First-principles data

[r²SCAN on r²SCAN+rVV10 geometries] unsupported 5-cation-layer HfO2 (-101) slab cleaved from the monoclinic P21/c phase, nothing adsorbed on either face (remark: not checked against measurements): surface energy (mean of both faces) = 1.61 J/m², energy relative to the bulk monoclinic (P21/c) phase = 699.0 meV per cation, magnitude of the difference between its faces' vacuum levels = 0.00 eV
[PBEsol on r²SCAN+rVV10 geometries] unsupported 5-cation-layer ZrO2 (-111) slab cleaved from the monoclinic P21/c phase, +1.5% equibiaxial strain, adsorbate-free (remark: not checked against measurements): surface energy (mean of both faces, relative to the equally strained crystal) = 1.14 J/m², energy relative to the bulk monoclinic (P21/c) phase without strain = 349.3 meV per cation, energy of the equally strained crystal that it was cut from relative to the bulk monoclinic (P21/c) phase without strain = 23.9 meV per cation, magnitude of the difference between its faces' vacuum levels = 0.00 eV